Computed values

| compound | symmetry | system | functional | remark | result |
|---|---|---|---|---|---|
| a-InGaZnO (In:Ga:Zn = 5:1:3) | - | Ga atom (bonded to 5 O; 3.63 Å from the defect) at interstitial H (charge +1; as a hydroxyl; nearest metals Zn at 2.3 Å, Zn at 2.4 Å, Zn at 2.6 Å, In at 2.8 Å and Zn at 3.0 Å) | r²SCAN | such values missed their lab check; a learned potential made the glass | ⁷¹Ga QCC (C_Q) 12.4 MHz; quadrupolar asymmetry 0.51 |
| amorphous In-Ga-Zn oxide (In:Ga:Zn = 1:3:2) | - | O atom (bonded to 3 Ga and 1 Zn; 2.67 Å from the defect) at interstitial H (charge +1; as a hydroxyl; nearest metals Ga at 2.3 Å, Ga at 2.4 Å, Zn at 2.5 Å, Zn at 2.9 Å and Ga at 3.1 Å) | LAK on r2SCAN geometries | such values missed their lab check; a learned potential made the glass; includes a lasting rearrangement of the glass | ¹⁷O NMR quadrupolar coupling parameter C_Q 2.45 MHz |
| gallium(II) selenide (GaSe) | P63/mmc | (0001) slab, β-GaS-type structure, 16.1 Å thick slab relaxed in a 1×1 surface cell, cleaved between atomic planes 3.31 Å apart, Se-terminated on both faces | r2SCAN+rVV10 | may be a surface state | ionization energy from the highest occupied level 5.73 eV |
| gaseous La(NMe2)2(OH)⁻ | - | doublet, anion of: bis(dimethylamido)(hydroxo)lanthanum | ωB97X-D3(BJ) | - | Hirshfeld charge q(La) 0.22 e; q_Hirshfeld per NMe2 ligand -0.42 e; Hirshfeld (stockholder) charge of coordinated OH -0.39 e; Hirshfeld spin on La 0.91; spin population on each dimethylamido group from Hirshfeld partitioning 0.04; Hirshfeld spin population of the OH ligand 0.01 |
| amorphous Ga-Zn-O with Ga:Zn = 1:1 | - | H atom (of a hydroxyl; nearest O at 0.984 and 1.69 Å; its O has Ga at 1.93 Å (which has 5 O), Zn at 2.04 Å (5 O)) at interstitial H (charge -1; as a hydroxyl; nearest metals Zn at 2.6 Å, Ga at 2.6 Å, Zn at 2.7 Å, Zn at 2.8 Å and Ga at 2.9 Å) | r²SCAN | such values missed their lab check, which had only other elements; a learned potential made the glass; metals trap two of the electrons | ²H quadrupole coupling constant C_Q 0.229 MHz; quadrupolar asymmetry 0.05 |
| amorphous Ga2O3 | - | Ga atom (with a share of the trapped electrons; neighbours O at 1.84, 1.88 and 1.95 Å; nearest metal Ga at 2.42 Å; 2.97 Å from the defect) at interstitial H (charge -1; as a hydroxyl; nearest metals Ga at 2.4 Å, Ga at 2.5 Å, Ga at 2.8 Å, Ga at 3.0 Å and Ga at 3.0 Å) | r²SCAN | not checked against measurements; a learned potential made the glass; metals trap two of the electrons; includes a lasting rearrangement of the glass; without the cell's charged background, about 0.2 eV higher per unit of positive charge; with the core hole its sign may differ | initial-state ΔBE(Ga 1s) vs. the Ga mean in the defect-free film 0.33 eV; initial-state Ga 1s core-level shift (CLS) from the same atom's binding energy in the pristine structure 0.11 eV |
| hydroxylated m-HfO2(-111) surface (OH coverage: 2.3 nm⁻² terminal, 2.3 nm⁻² bridging) | - | band of the O-H stretch of OH bonded to Hf (one mode per cell) at the reacting site before the step O-H* + Si(nPr)Cl3 → O-Si(nPr)Cl2* + HCl, cell area 1.3 nm² | PBEsol | - | mean bond length ⟨r⟩ of the stretching bonds 0.972 angstrom |
| cation-codoped polar orthorhombic Hf0.5Zr0.5O2 containing Sr (3.12% of cation sites) and W (3.12% of cation sites) | - | fully relaxed, one Hf15Zr15SrWO64 SQS, uniform shift-across (SA) switching path through Pbcm, O passing through the cation planes | HSE06 on r2SCAN+rVV10 geometries | - | computed electronic band gap (at the transition state) 3.8 eV |
| hydroxylated hexagonal La2O3(0001) with a surface OH concentration of 10.0 × 10¹⁴ cm⁻² | - | reaction O-H* + O-La(iPrCp)2* → (O)2La(iPrCp)* + iPrCpH (later ligand exchange; following O-H* + La(iPrCp)3 → O-La(iPrCp)2* + iPrCpH; the grafted La is bonded to one O and two OH of the surface), 1.20 nm² surface cell | transition-state theory on r2SCAN+rVV10 | this method missed its lab check on barriers; the products lie above the transition state | log10 of the rate coefficient for crossing the barrier, in s⁻¹, at 100 °C 1.6; log10 of the rate coefficient for crossing the barrier, in s⁻¹, at 200 °C 3.9; log10 of the rate coefficient for crossing the barrier, in s⁻¹, at 300 °C 5.5; log10 of the rate coefficient for crossing the barrier, in s⁻¹, at 400 °C 6.5 |
| an N vacancy near the interface of Si3N4 on Si(111) | - | 2.4 Å into the amorphous Si3N4 from interface 1, at a site bonded to 3 Si | HSE06 | one site in one model; the defect moves or rebonds away from this site | net spin moment of the cell at charge -1 0.00 μB; shortest Si-Si distance across the vacancy in charge state -1 2.59 angstrom |
| amorphous Ga-Zn-O with Ga:Zn = 1:2 | - | Zn atom (with a share of the trapped electrons; neighbours O at 1.97, 2.02 and 2.18 Å; nearest metal Zn at 2.45 Å; 1.6 Å from the defect) at an O vacancy with one H 3.9 Å away (charge -1; as H on metal; the missing O was bonded to 1 Ga and 3 Zn; the metals nearest to the vacant site are Zn at 1.5 Å, Zn at 1.6 Å, Zn at 1.8 Å, Zn at 2.0 Å and Zn at 3.3 Å) | LAK on r2SCAN geometries | such values missed their lab check; a learned potential made the glass; metals trap two of the electrons, and in HSE06 such forms are almost never as stable as charge +1 | C_Q (e²qQ/h) of ⁶⁷Zn -21.5 MHz; quadrupolar asymmetry 0.75 |
| AlN(10-10) with one NH2 on each surface Al atom and one H on each surface N atom | - | surface N atom (bonded to 3 Al, and to Zn of the adsorbate; 1.8 Å below the adsorbate-free surface's top heavy atom) beside the adsorbed product of the step N-H* + ZnEt2 → N-ZnEt* + C2H6, adsorbate coverage of 1.08 per nm² | r2SCAN+rVV10 | the product may have lower forms | smallest bond length d(N–Al) 1.86 angstrom; maximum N–Al bond length 1.88 angstrom; distance from surface N to the bonded Zn atom of the adsorbate 1.97 angstrom |
| gaseous MoO2Cl(OtBu) | - | name: (tert-butoxo)chlorodioxomolybdenum | G0W0@ωB97X-D3(BJ)//ωB97X-D3(BJ) | not checked against measurements | negative of the energy of occupied level 13 relative to vacuum, counted from the highest, degenerate levels grouped 14.7 eV; negative of the energy of occupied level 14 relative to vacuum, counted from the highest, degenerate levels grouped 14.9 eV; negative of the energy of occupied level 15 relative to vacuum, counted from the highest, degenerate levels grouped 16.2 eV; negative of the energy of occupied level 16 relative to vacuum, counted from the highest, degenerate levels grouped 16.9 eV; negative of the energy of occupied level 17 relative to vacuum, counted from the highest, degenerate levels grouped 19.3 eV; negative of the energy of occupied level 18 relative to vacuum, counted from the highest, degenerate levels grouped 23.2 eV |
| 6-layer WSe2 in AbA BcB CaC BcB CaC BcB stacking | - | site order: bottom to top, uppercase = anion | HSE06 on r2SCAN+rVV10 geometries | not checked against measurements | wavefunction weight on layer 6 from the bottom at the valence band edge Ev 4 %; vacuum-aligned CBM at fractional position 0.56 along Γ→K (top-side vacuum reference) -3.590 eV; fraction of the CBM state localized on layer 1 from the bottom 11 %; fraction of the CBM state localized on layer 2 from the bottom 22 %; fraction of the CBM state localized on layer 3 from the bottom 24 %; fraction of the CBM state localized on layer 4 from the bottom 26 % |
| a-InGaZnO (In:Ga:Zn = 1:2:1) | - | O atom (bonded to 1 In, 1 Ga and 1 Zn at 1.85 to 2.18 Å), defect-free, melt-quenched sample 8 | r2SCAN with semicore states | such values missed their lab check; a learned potential made the glass | ¹⁷O NMR quadrupolar coupling parameter C_Q 6.09 MHz |
| CH3 adsorbed on CH2CHCH2-precovered Ru(0001) with 2.9 CH2CHCH2 per nm² | - | surface cell area 1.02 nm² | r2SCAN+rVV10//rev-vdW-DF2 | the same calculation in rev-vdW-DF2 missed its lab check on clean surfaces | adsorption energy E_ads (negative = bound) -2.33 eV; change in E_ads with respect to the pristine surface (positive = less strongly bound) 0.13 eV |
| CdI2-type hafnium disulphide | - | N interstitial (N_i) | r2SCAN+rVV10 | the spin is unsure; a lower state may be missing | unpaired-spin count for q = +1 0.0; unpaired-spin count for q = 0 1; unpaired-spin count for q = -1 0.0; N local moment for q = 0 (PAW sphere) 0.14 μB |
| decomposition of CO2* to CO* + O* on Ni/Si-terminated NiSi(111) preloaded with 8.6 CO/nm² | - | surface cell area 1.16 nm² | harmonic transition-state theory on RPBE//rev-vdW-DF2 | any barrier to entering the layer is left out | log10(sr) at 300 °C, with sr the reactive sticking coefficient without blocking by the layer -12.2 |
| bare Al(111) facet | - | reaction Me* → CH2* + H* (ligand's decomposition on a metal; following CH4 → Me* + H), 1.10 nm² surface cell | rev-vdW-DF2//r2SCAN+rVV10 | - | Ea 1.81 eV; reverse barrier height Eb,rev 0.91 eV |
| anatase titania | - | Cu-for-Ti substitution (CuTi), net magnetization 2 μB (q = -1), 1 μB (q = -2) | HISS | a lower electronic state was found; from an extrapolated curve; such barriers missed their lab check, and real ones can be far lower | Eb,n (classical, CC diagram, q = -1 before capture) 0.40 eV |
| Rh(111) with no preadsorbed species | - | band of the symmetric In-C stretch of CH3 bonded to In (one mode per cell) at the reacting site after the step InMe3 → InMe2* + Me*, cell area 1.0 nm² | PBEsol | not checked against measurements; the product may have lower forms | IR intensity per cell from the dynamic dipole normal to the surface 2.7 km/mol |
| N vacancy with 2 F atoms added near the interface between Al2O3 and GaN(0001) | - | interface 2 (Al2O3 on N-polar GaN(000-1)), 0.9 Å into the GaN | HISS | one site in one model; shallow levels aren't counted; includes a wider rearrangement of the stack; its depth differs with its charge | q (E_VBM ≤ EF ≤ E_CBM, GaN) 1 e |
| cubic Y2O3 | Ia-3 | Ni on Y's site, charge 0, spin 1/2, on the Y site with 6 O at a mean 2.28 Å, about Ci symmetry, nucleus: Y with 6 O at 2.24 to 2.34 Å, 3.4 Å from the atom with the most spin, mean of 2 alike | DD-PBE0 on HSE06 geometries | hardly checked against measurements for such a metal; the isotropic part lacks core polarization | ⁸⁹Y isotropic hyperfine coupling constant -1.11 MHz; ⁸⁹Y dipolar hyperfine coupling constant T (A∥ = A_iso + 2T) 0.20 MHz |
| HfSe2-supported SnSSe layer (Se-Sn-S bottom to top) under the AbC AcB → AbC BaC sliding transition | - | stacking listed bottom to top, anions in uppercase, layers strained to a common in-plane lattice constant | LDA | not checked against measurements | interlayer shear strength τs out of AbC AcB stacking 483 MPa |